Calculated properties

CaTiF$_6$ (#225); r²SCAN+U; density 2.39 g/cm³; energy above competing phases -54 meV/atom